DFT results

formula & space group & functional & remark & result \\
\hline
C6H6BFO2 & P21/c & r2SCAN+rVV10 & - & elastic constant (C46) 1.9 GPa \\
La4NiPt2 & C2/m & r2SCAN & - & elastic constant (C46) -1.3 GPa \\
KInS2 & C2/c & r2SCAN+rVV10 & - & elastic constant (C44) 2.9 GPa; elastic constant (C55) 3.3 GPa; elastic constant (C66) 24.8 GPa; elastic constant (C15) -1.9 GPa; elastic constant (C25) -1.6 GPa; elastic constant (C35) -4.0 GPa \\
Ca8Mg2Ni & C2/m & r2SCAN & - & elastic constant (C11) 31.2 GPa; elastic constant (C12) 17.6 GPa; elastic constant (C13) 16.4 GPa; elastic constant (C22) 40.0 GPa; elastic constant (C23) 13.1 GPa; elastic constant (C33) 39.1 GPa \\
orthorhombic NbO(PO4) & Pnma & r2SCAN & - & elastic constant (C11) 264 GPa; elastic constant (C12) 99.0 GPa; elastic constant (C13) 121 GPa; elastic constant (C22) 228 GPa; elastic constant (C23) 109 GPa; elastic constant (C33) 210 GPa \\
Pr2US5 & Pnma & r2SCAN & - & elastic constant (C44) 44.7 GPa; elastic constant (C55) 38.1 GPa; elastic constant (C66) 42.5 GPa \\
BiBr3 & C2/m & r2SCAN+rVV10 & - & elastic constant (C11) 22.5 GPa; elastic constant (C12) 10.1 GPa; elastic constant (C13) 5.6 GPa; elastic constant (C22) 23.3 GPa; elastic constant (C23) 5.7 GPa; elastic constant (C33) 19.1 GPa \\
Mg2CrWO6 & P1 & r2SCAN+U & - & elastic constant (C45) 4.2 GPa; elastic constant (C46) -6.3 GPa; elastic constant (C56) -8.0 GPa \\
Bi3ZrNbO9 & P21 & r2SCAN & - & elastic constant (C46) -1.8 GPa \\
C12H6F2N2O4Zn & Fdd2 & r2SCAN+rVV10 & - & elastic constant (C11) 52.2 GPa; elastic constant (C12) 10.7 GPa; elastic constant (C13) 26.8 GPa; elastic constant (C22) 25.4 GPa; elastic constant (C23) 9.9 GPa; elastic constant (C33) 23.0 GPa \\
Tm3Pd4Ge4 & Immm & r2SCAN & - & elastic constant (C44) 60.8 GPa; elastic constant (C55) 58.1 GPa; elastic constant (C66) 74.1 GPa \\
ZnCr2O6 & C2/m & r2SCAN+U & - & elastic constant (C46) -13.8 GPa \\
Ba3Zn2Ge4 & C2/m & r2SCAN & - & elastic constant (C46) -4.4 GPa \\
Ba4SnSb & I41/amd & r2SCAN & - & elastic constant (C11) 46.5 GPa; elastic constant (C12) 11.8 GPa; elastic constant (C13) 11.6 GPa; elastic constant (C33) 46.8 GPa; elastic constant (C44) 7.5 GPa; elastic constant (C66) 7.3 GPa \\
CuCo(SO4)2 & P21/c & r2SCAN+U & - & elastic constant (C46) -1.2 GPa \\
Sr2GdCu2RuO8 & P4/mbm & r2SCAN & - & elastic constant (C11) 311 GPa; elastic constant (C12) 116 GPa; elastic constant (C13) 77.0 GPa; elastic constant (C33) 211 GPa; elastic constant (C44) 52.2 GPa; elastic constant (C66) 101 GPa \\
Hf4Au2CN & P-3m1 & r2SCAN & - & elastic constant (C11) 289 GPa; elastic constant (C12) 121 GPa; elastic constant (C13) 117 GPa; elastic constant (C33) 319 GPa; elastic constant (C44) 57.5 GPa; elastic constant (C14) -10.5 GPa \\
Sr2Mg2Zn & C2/c & r2SCAN & - & elastic constant (C44) 14.9 GPa; elastic constant (C55) 16.9 GPa; elastic constant (C66) 11.1 GPa; elastic constant (C15) -7.8 GPa; elastic constant (C25) 2.2 GPa; elastic constant (C35) 2.1 GPa \\
MgTa4Pt5 & P4/mmm & r2SCAN & - & elastic constant (C11) 441 GPa; elastic constant (C12) 96.8 GPa; elastic constant (C13) 150 GPa; elastic constant (C33) 362 GPa; elastic constant (C44) 142 GPa; elastic constant (C66) 56.0 GPa \\
Ca2PtGa2 & C2/m & r2SCAN & - & elastic constant (C44) 33.4 GPa; elastic constant (C55) 27.8 GPa; elastic constant (C66) 26.6 GPa; elastic constant (C15) -2.6 GPa; elastic constant (C25) 5.9 GPa; elastic constant (C35) -2.8 GPa \\
Mg4Pd3As & R-3m & r2SCAN & - & elastic constant (C11) 142 GPa; elastic constant (C12) 75.9 GPa; elastic constant (C13) 57.2 GPa; elastic constant (C33) 110 GPa; elastic constant (C44) 23.1 GPa; elastic constant (C14) -23.3 GPa \\
Ba2SnBiAs & P21/m & r2SCAN+rVV10 & elastically unstable & elastic constant (C44) 2.7 GPa; elastic constant (C55) 5.9 GPa; elastic constant (C66) 6.0 GPa; elastic constant (C15) -4.4 GPa; elastic constant (C25) 1.2 GPa; elastic constant (C35) 3.9 GPa \\
Sc6GeSb2Se3 & C2/m & r2SCAN & - & elastic constant (C44) 69.2 GPa; elastic constant (C55) 41.6 GPa; elastic constant (C66) 41.6 GPa; elastic constant (C15) 9.0 GPa; elastic constant (C25) -6.6 GPa; elastic constant (C35) -6.1 GPa \\
As2Te5 & C2/m & r2SCAN+rVV10 & - & elastic constant (C44) 29.0 GPa; elastic constant (C55) 13.0 GPa; elastic constant (C66) 22.7 GPa; elastic constant (C15) -2.7 GPa; elastic constant (C25) -9.8 GPa; elastic constant (C35) -2.2 GPa \\